First-principles data

tetragonal Ga2GeSe (I-42d, no. 122) | HSE06 | calculated band gap: 1.20 eV
LaCrO4 (I41/a) | HSE06 (remark: doubtful) | calculated band gap: 2.03 eV
RhPt5 (C2/m), +3.6% uniaxial strain along [100] | PBEsol | calculated band gap: 0.00 eV
orthorhombic LuBO3 (Pmmn, no. 59) | PBEsol | calculated band gap: 3.79 eV
LiCu3 (Pm-3m) | rev-vdW-DF2 | calculated band gap: 0.00 eV
rhombohedral Sr2BiSbO6 (R-3, no. 148) | r2SCAN | calculated band gap: 2.76 eV
monoclinic Al5P2AsBi2 (C2, no. 5) | PBE0 | calculated band gap: 2.23 eV
monoclinic Ti3CuAl2 (P2/m, no. 10) | HSE06 | calculated band gap: 0.00 eV